Computed values

At the HISS level, PtZr2S3Te3 in Cm, monoclinic shows a calculated direct gap E_g,dir of 0.790 eV.

According to BEEF-vdW, the molybdenum carbide Mo4C3 in R3m, rhombohedral has a calculated E_g of 0.00 eV.